compound  space group  theory  result
tetragonal RhSc₂Si₂  P4/mbm, no. 127  r2SCAN  orbital-resolved DOS at EF for Sc 3d (eV⁻¹ per Sc atom) 0.89; orbital-resolved DOS at EF for Rh 4d (eV⁻¹ per Rh atom) 0.36; orbital-resolved DOS at EF for Si 3p (eV⁻¹ per Si atom) 0.14
triclinic Mn₇FeP₁₂O₄₈  P1, no. 1  r2SCAN+U  orbital-resolved DOS at EF for Mn 3d (eV⁻¹ per Mn atom) 0.11; orbital-resolved DOS at EF for Fe 3d (eV⁻¹ per Fe atom) 0.059; orbital-resolved DOS at EF for P 3p (eV⁻¹ per P atom) 0.004; orbital-resolved DOS at EF for O 2p (eV⁻¹ per O atom) 0.44
tetragonal CuSrSb₂  P4/nmm, no. 129  r2SCAN+rVV10  orbital-resolved DOS at EF for Sr 4d (eV⁻¹ per Sr atom) 0.34; orbital-resolved DOS at EF for Cu 3d (eV⁻¹ per Cu atom) 0.19; orbital-resolved DOS at EF for Sb 5s (eV⁻¹ per Sb atom) 0.020; orbital-resolved DOS at EF for Sb 5p (eV⁻¹ per Sb atom) 0.58
trigonal MoV₅  P-3m1, no. 164  r2SCAN  orbital-resolved DOS at EF for V 3d (eV⁻¹ per V atom) 1.09; orbital-resolved DOS at EF for Mo 4d (eV⁻¹ per Mo atom) 0.42
orthorhombic Pd₅La₃Si  Imma, no. 74  r2SCAN  orbital-resolved DOS at EF for La 5d (eV⁻¹ per La atom) 0.63; orbital-resolved DOS at EF for La 4f (eV⁻¹ per La atom) 0.059; orbital-resolved DOS at EF for Pd 4d (eV⁻¹ per Pd atom) 0.15; orbital-resolved DOS at EF for Si 3p (eV⁻¹ per Si atom) 0.46
Ba2Au6ZnSi  Fm-3m  r2SCAN  orbital-resolved DOS at EF for Ba 5d (eV⁻¹ per Ba atom) 0.38; orbital-resolved DOS at EF for Au 5d (eV⁻¹ per Au atom) 0.042; orbital-resolved DOS at EF for Zn 3d (eV⁻¹ per Zn atom) 0.010; orbital-resolved DOS at EF for Si 3p (eV⁻¹ per Si atom) 0.40
orthorhombic Pt₉Pd₄Mg₁₁  Cmmm, no. 65  r2SCAN  orbital-resolved DOS at EF for Pd 4d (eV⁻¹ per Pd atom) 0.17; orbital-resolved DOS at EF for Pt 5d (eV⁻¹ per Pt atom) 0.13
cubic TaTi₇C₈  Fm-3m, no. 225  r2SCAN  orbital-resolved DOS at EF for Ti 3d (eV⁻¹ per Ti atom) 0.20; orbital-resolved DOS at EF for Ta 5d (eV⁻¹ per Ta atom) 0.16; orbital-resolved DOS at EF for C 2p (eV⁻¹ per C atom) 0.13
NbCuGe2  P4/nmm  r2SCAN  orbital-resolved DOS at EF for Nb 4d (eV⁻¹ per Nb atom) 0.72; orbital-resolved DOS at EF for Cu 3d (eV⁻¹ per Cu atom) 0.045; orbital-resolved DOS at EF for Ge 4s (eV⁻¹ per Ge atom) 0.024; orbital-resolved DOS at EF for Ge 4p (eV⁻¹ per Ge atom) 0.090
tetragonal ZnAu₃Cu₁₂  P4/mmm, no. 123  r2SCAN  orbital-resolved DOS at EF for Cu 3d (eV⁻¹ per Cu atom) 0.095; orbital-resolved DOS at EF for Au 5d (eV⁻¹ per Au atom) 0.090; orbital-resolved DOS at EF for Zn 3d (eV⁻¹ per Zn atom) 0.010
orthorhombic Zn₂CuNi  Pmmn, no. 59  r2SCAN  orbital-resolved DOS at EF for Ni 3d (eV⁻¹ per Ni atom) 0.56; orbital-resolved DOS at EF for Cu 3d (eV⁻¹ per Cu atom) 0.099; orbital-resolved DOS at EF for Zn 3d (eV⁻¹ per Zn atom) 0.008
Mo7Cr  R-3m  r2SCAN  orbital-resolved DOS at EF for Mo 4d (eV⁻¹ per Mo atom) 0.32; orbital-resolved DOS at EF for Cr 3d (eV⁻¹ per Cr atom) 0.53
tetragonal InPd₂Zr₂  P4₂/mnm, no. 136  r2SCAN  orbital-resolved DOS at EF for Zr 4d (eV⁻¹ per Zr atom) 0.87; orbital-resolved DOS at EF for Pd 4d (eV⁻¹ per Pd atom) 0.14; orbital-resolved DOS at EF for In 5s (eV⁻¹ per In atom) 0.024; orbital-resolved DOS at EF for In 5p (eV⁻¹ per In atom) 0.39
tetragonal CoS  P4/nmm, no. 129  r2SCAN+rVV10  orbital-resolved DOS at EF for Co 3d (eV⁻¹ per Co atom) 0.67; orbital-resolved DOS at EF for S 3p (eV⁻¹ per S atom) 0.34
tetragonal BiPb₃Pt  P4₂/mnm, no. 136  r2SCAN+rVV10  orbital-resolved DOS at EF for Pt 5d (eV⁻¹ per Pt atom) 0.22; orbital-resolved DOS at EF for Pb 6s (eV⁻¹ per Pb atom) 0.054; orbital-resolved DOS at EF for Pb 6p (eV⁻¹ per Pb atom) 0.35; orbital-resolved DOS at EF for Bi 6s (eV⁻¹ per Bi atom) 0.051; orbital-resolved DOS at EF for Bi 6p (eV⁻¹ per Bi atom) 0.33
tetragonal Co₃FeLa₂Si₄  P-4m2, no. 115  r2SCAN  orbital-resolved DOS at EF for La 5d (eV⁻¹ per La atom) 0.64; orbital-resolved DOS at EF for La 4f (eV⁻¹ per La atom) 0.060; orbital-resolved DOS at EF for Fe 3d (eV⁻¹ per Fe atom) 0.89; orbital-resolved DOS at EF for Co 3d (eV⁻¹ per Co atom) 0.59; orbital-resolved DOS at EF for Si 3p (eV⁻¹ per Si atom) 0.24
monoclinic Zn₃Co₂Zr₂  C2/m, no. 12  r2SCAN  orbital-resolved DOS at EF for Zr 4d (eV⁻¹ per Zr atom) 0.84; orbital-resolved DOS at EF for Co 3d (eV⁻¹ per Co atom) 0.56; orbital-resolved DOS at EF for Zn 3d (eV⁻¹ per Zn atom) 0.012
orthorhombic InAu₂Sb  Amm2, no. 38  r2SCAN  orbital-resolved DOS at EF for Au 5d (eV⁻¹ per Au atom) 0.095; orbital-resolved DOS at EF for In 5s (eV⁻¹ per In atom) 0.14; orbital-resolved DOS at EF for In 5p (eV⁻¹ per In atom) 0.30; orbital-resolved DOS at EF for Sb 5s (eV⁻¹ per Sb atom) 0.057; orbital-resolved DOS at EF for Sb 5p (eV⁻¹ per Sb atom) 0.54
hexagonal TlNd₂  P6₃/mmc, no. 194  r2SCAN  orbital-resolved DOS at EF for Nd 5d (eV⁻¹ per Nd atom) 0.97; orbital-resolved DOS at EF for Tl 6s (eV⁻¹ per Tl atom) 0.014; orbital-resolved DOS at EF for Tl 6p (eV⁻¹ per Tl atom) 0.39
orthorhombic PtNi₃  Imm2, no. 44  r2SCAN  orbital-resolved DOS at EF for Ni 3d (eV⁻¹ per Ni atom) 1.04; orbital-resolved DOS at EF for Pt 5d (eV⁻¹ per Pt atom) 0.50
trigonal BiSn₈Ba₃  P3m1, no. 156  r2SCAN  orbital-resolved DOS at EF for Ba 5d (eV⁻¹ per Ba atom) 0.61; orbital-resolved DOS at EF for Sn 5s (eV⁻¹ per Sn atom) 0.13; orbital-resolved DOS at EF for Sn 5p (eV⁻¹ per Sn atom) 0.49; orbital-resolved DOS at EF for Bi 6s (eV⁻¹ per Bi atom) 0.019; orbital-resolved DOS at EF for Bi 6p (eV⁻¹ per Bi atom) 1.12
monoclinic Sn₈AgPd₂  C2/m, no. 12  r2SCAN  orbital-resolved DOS at EF for Pd 4d (eV⁻¹ per Pd atom) 0.20; orbital-resolved DOS at EF for Ag 4d (eV⁻¹ per Ag atom) 0.046; orbital-resolved DOS at EF for Sn 5s (eV⁻¹ per Sn atom) 0.094; orbital-resolved DOS at EF for Sn 5p (eV⁻¹ per Sn atom) 0.39
rhombohedral InPo  R3m, no. 160  r2SCAN+rVV10  orbital-resolved DOS at EF for In 5s (eV⁻¹ per In atom) 0.00; orbital-resolved DOS at EF for In 5p (eV⁻¹ per In atom) 0.002; orbital-resolved DOS at EF for Po 6p (eV⁻¹ per Po atom) 0.003
Fe2Pd8In  C2/m  r2SCAN  orbital-resolved DOS at EF for Fe 3d (eV⁻¹ per Fe atom) 0.88; orbital-resolved DOS at EF for Pd 4d (eV⁻¹ per Pd atom) 0.31; orbital-resolved DOS at EF for In 5s (eV⁻¹ per In atom) 0.078; orbital-resolved DOS at EF for In 5p (eV⁻¹ per In atom) 0.36